According to r2SCAN, BaBe2(BO3)2 (Fddd) has a density of states effective mass for electrons of 0.53 m0, an electron effective density of states (Nc) at room temperature of 9.8e+18 cm^-3, a splitting between the lowest and second-lowest conduction bands of 0.02 eV, an effective hole mass of 2.4 m0, a valence-band density-of-states effective mass of 3.7 m0 and a valence-band effective DOS at room temperature of 1.8e+20 cm^-3.
According to r2SCAN, RaLa2PtO5 (P4/mbm) has a first-neighbor distance r(Pt–O) of 2.02 angstrom, a first-neighbor distance r(La–O) of 2.36 angstrom and a first-neighbor distance r(Ra–O) of 2.99 angstrom.